Computed values

Task: estimate the RPBE on rescaled r²SCAN geometries result for a helium interstitial defect (He_i) in Ti2N (dititanium nitride) in P42/mnm, No. 136 (at 1 bar He, assuming no compound formation) (remark: not checked against measurements).
Answer: log10 of the solubility in He atoms per host atom (100 °C) -50.1, log10 of the solubility in He atoms per host atom (400 °C) -30.3 and log10 of the solubility in He atoms per host atom (800 °C) -21.1